monoclinic IrN2 (#14) / hybrid DFT (HSE06) / mean atomic volume 9.1 Å^3/atom
cubic Bi2Na (#227), substitutional Ge impurity at the Bi site, 1 in 16 / DFT (r2SCAN) (remark: doubtful) / substitution energy E_sub 0.77 eV
hexagonal GeSb4Te7, substitutional Ca impurity at the Sb site (site 2 of 2), 1 in 12 / hybrid DFT (HSE06) / calculated largest eigenvalue gap in the neighborhood of the Fermi level 0.511 eV / calculated HOMO-LUMO gap 0.000 eV [measured: GeSb4Te7 (amorphous): optical gap 0.5 eV (film, optical transmission)]
monoclinic In3Ag8Sr3 (#12), substitutional Sn impurity at the In site (next to 6 Ag and 2 In), 1 in 6 / PET-OMat-S (machine-learned potential) / substitution energy E_sub -0.03 eV